Computed values

* cubic MgAg2In in Fm-3m, monocrystalline with (001) top facet, current flow along [110], zero surface specularity: r2SCAN + a Boltzmann size-effect model (remark: not checked against measurements; its bulk resistivity comes from a calculation that missed its lab check; the lattice has imaginary phonons at 295 K in one or more functionals) 295 K resistivity of a square nanowire, 5 nm × 5 nm cross-section 32.7 μΩ cm, 295 K resistivity of a square nanowire, 10 nm × 10 nm cross-section 19.3 μΩ cm, 295 K resistivity of a square nanowire, 20 nm × 20 nm cross-section 12.4 μΩ cm
* B19 WIr, monocrystalline with (100) top facet, current flow along [010], zero surface specularity: r2SCAN + a Boltzmann size-effect model (remark: not checked against measurements; its bulk resistivity comes from a calculation that missed its lab check) 295 K resistivity of a square nanowire, 5 nm × 5 nm cross-section 21.1 μΩ cm, 295 K resistivity of a square nanowire, 10 nm × 10 nm cross-section 16.8 μΩ cm, 295 K resistivity of a square nanowire, 20 nm × 20 nm cross-section 14.3 μΩ cm